Computed values

a-SiO2 (4.1 OH/nm²), reaction O-H* + Hf(MeCp)2Me(OMe) → O-Hf(MeCp)2Me* + MeOH (Hf(MeCp)2Me(OMe) = methoxo(methyl)bis(methylcyclopentadienyl)hafnium), 1.45 nm² cell; optB88-vdW//r2SCAN+rVV10 (remark: r2SCAN+rVV10 missed its lab check on barriers; one patch of a glass that a learned potential made; the reference surface relaxed to a lower form; the slab has a lower form); activation barrier relative to the adsorbed state: 0.68 eV; ΔETS (vs. separated reactants): -1.17 eV
ZrO2(-111) (monoclinic, fluorinated surface, 18.0 F/nm²), ligand transfer F* + BCl3 → Cl* + BFCl2, which hands Cl to a top Zr atom (originally bonded to 5 F and 3 O), 1.33 nm² cell; HSE06-D3(BJ)//r2SCAN+rVV10 (remark: r2SCAN+rVV10 missed its lab check on barriers; a higher saddle may lie on the way; includes a rearrangement after desorption; the starting site has a lower form; the surface is metastable, as it has a lower form); overall barrier including desorption (largest rise from any state to a later one): 0.52 eV